Computed values

Crystal  Symmetry  Case  Theory  Remark  Result
Pt2AgGa  P4/mmm, No. 123  -  vdW-DF3-opt2  -  volume 15.4 Å3/atom
HgZnS2  P3m1, No. 156  -  DFT-r2SCAN  -  computed band gap 0.64 eV
ZnTlInSnP4  I-4, No. 82  -  DFT-PBEsol  -  volume 24.2 Å3/atom
K2MgH3F  Immm  at 3 GPa  r2SCAN+D4  -  volume 14.1 Å3/atom
VZn2Al  C2/m, No. 12  -  PBEsol+DMFT  -  maximum PM-phase persistent d-shell moment 0.303 μ_B; largest instantaneous d-electron local moment 1.952 μ_B; mass enhancement factor 1.349
wurtzite BeSe  -  under biaxial strain of -1.5% in the (11-20) plane  mBEEF  -  energy relative to the unstrained structure 4.797 meV atom⁻¹; avg. in-plane stress (+ = tension) -2.951 GPa
BaAuO2  C2/m, No. 12  -  DFT-HSE06  -  volumetric mass density 8.440 g/cm³; average distance from each atom to its closest neighbor 2.189 Å; a-axis length 7.312 Å; cell length b 10.19 Å; cell length c 3.871 Å; conventional unit-cell parameter β 90.24 °
KPbSb  P6_3mc, No. 186  -  LAK  -  ΔEf -0.44 eV/atom
TaIrRhZn  I-4m2, No. 119  +0.75% [001] uniaxial strain  OFR2  -  volume 14.6 Å3/atom
Mg2Zn3Te5  I-4m2  +1.5% uniaxial strain along [110], other dimensions held  DFT-r2SCAN  -  average distance from each atom to its closest neighbor 2.701 Å; d_min(Zn–first shell) 2.677 Å; maximum first-shell Zn–neighbour separation r_max 2.680 Å
TaGe2  P6_222, No. 180  at 5 GPa  HSE12s  -  wavenumber of the lowest-lying optical phonon at the Brillouin zone centre (negative if imaginary) 71.43 cm-1
MgLuYAl  F-43m  -  DFT (LDA)  -  ΔEf -0.28 eV/atom
La2NiGaC  P4/mmm, No. 123  -  PET-OMat-S (machine-learned potential)  without LO-TO splitting  highest phonon wavenumber at q = 0 (without LO–TO splitting) 769 cm-1
STe2  Fmmm  -  vdW-DF3-opt2  -  maximum phonon frequency at Γ (simulation cell) 211.0 cm-1
B19 NbPt  -  +0.8% [001] uniaxial strain  DFT-PBEsol  without LO-TO splitting  highest phonon wavenumber at q = 0 (without LO–TO splitting) 211 cm-1
GaAlN2  R-3m, No. 166  -  r2SCAN-L  -  volume 8.9 Å3/atom